Task: estimate the DFT-PBEsol result for Ca4FePtO8 (Cmmm, orthorhombic).
Answer: V/N 12.2 Å3/atom

Q: What does SevenNet-l3i5 (machine-learned potential) give for PdPtGe (P3m1) (remark: doubtful: it relaxed to a cell whose proportions differ from the given one's by over 8%)?
A: The V/N is 16.0 Å3/atom.